monoclinic ZrO₂, titanium atom occupying a zirconium lattice site complexed with a vacant oxygen site (Ti_Zr–Va_O), S = 1/2 center of charge +1 and roughly C1 symmetry, on the O site coordinated by 3 Zr at 2.09 Å on average by DFT-HSE06 → N↑ − N↓ summed over all O atoms 0.09 electrons, N↑ − N↓ summed over all Ti atoms 0.87 electrons, N↑ − N↓ summed over all Zr atoms 0.04 electrons
a free-standing (100) film of 8 cation layers cut from polar orthorhombic (Pmn21) HfO2, indexed on a 3.4 × 5.1 × 3.8 Å cell, with 2 H2O taken up on each face per 39 Å² cell by r2SCAN+rVV10 (remark: the same calculation in HSE06 missed its lab check; sensitive to the arrangement of H; the k-mesh can miss a band edge) → ionization energy from the bulk VBM averaged over both surfaces 6.92 eV
perovskite SrHfO3 with 1 W for Hf and 1 Sr vacancy in 8 formula units, lowest arrangement found, stress-free, space group P1 by r2SCAN+rVV10 (remark: not checked against measurements) → effective coordination number of Hf 5.9, maximum deviation of hafnium from its ideal crystallographic position 0.09 Å, average distance from W to its bonded neighbors 1.930 Å, shortest W bond length 1.904 Å, effective coordination number of W 6, maximum deviation of tungsten from its ideal crystallographic position 0.03 Å
bare (111)-oriented Ir, band of the bend of CH bonded to two C, Ir and Pt (mixed with the C-C stretch of CH bonded to two C and Pt; C-C stretch of CH2 bonded to C and Ir; the 3rd highest in wavenumber of 5 such; one mode per cell) at the reacting site after the step Pt(MeCp)Me3 → C9H15Pt* + H* (Pt(MeCp)Me3 dissociates at a C-H bond of the ring's methyl), cell covering 1.0 square nanometres by r2SCAN+rVV10 (remark: such values missed their lab check in r2SCAN+rVV10; the product may have lower forms) → ω_harm 1195 cm-1